Calculated properties

| Formula | Symmetry | Case | Method | Remark | Result |
|---|---|---|---|---|---|
| 1T-PdSe2 | P-3m1 | -2.4% uniaxial strain along [0001] | HSE12s | - | N(E) within ~0.2 eV of E$_{F}$ 0.296 states/eV per atom; average Fermi velocity 5.324 10⁵ m/s |
| iron titanium arsenide FeTiAs | P$\bar{6}$2m | - | rSCAN | doubtful: it relaxed to a cell whose proportions differ from the given one's by over 8% | N(E) within ~0.2 eV of E$_{F}$ 0.734 states/eV per atom; degree of spin polarisation around E$_{F}$ -20.10 %; maximum atom-resolved spin moment 2.805 μB |
| intermetallic Co$_{3}$Pd$_{5}$ | P4/mmm | (001)-plane biaxial strain: +1.5% | HSE06 | - | N(E) within ~0.2 eV of E$_{F}$ 0.328 states/eV per atom; degree of spin polarisation around E$_{F}$ -40.95 %; maximum atom-resolved spin moment 2.445 μB |
| Mg2RuIn | P63/mmc | - | HSE06 | - | N(E) within ~0.2 eV of E$_{F}$ 0.369 states/eV per atom |
| intermetallic CrCoCuIn | P4/nmm | - | PBEsol | - | N(E) within ~0.2 eV of E$_{F}$ 0.844 states/eV per atom; degree of spin polarisation around E$_{F}$ 43.59 %; maximum atom-resolved spin moment 2.472 μB |
| Nb2Mo2AgCu3 | P4mm | +1.6% biaxial strain in the (001) plane | revTPSS | - | N(E) within ~0.2 eV of E$_{F}$ 0.767 states/eV per atom |
| L11 PtCu | R$\bar{3}$m | -1.5% uniaxial deformation along [11$\bar{2}$0], cell otherwise fixed | PBEsol | - | N(E) within ~0.2 eV of E$_{F}$ 0.417 states/eV per atom; average Fermi velocity 7.580 10⁵ m/s; E$_{strain}$ 3.932 meV/atom; longitudinal stress in uniaxial tension (+) or compression (−) -6.263 GPa |
| intermetallic Ag$_{7}$Ga$_{2}$ | P$\bar{3}$m1 | ε_[0001] = -1%, uniaxial | PBEsol | - | N(E) within ~0.2 eV of E$_{F}$ 0.274 states/eV per atom; E$_{strain}$ 0.630 meV/atom; longitudinal stress in uniaxial tension (+) or compression (−) -1.106 GPa |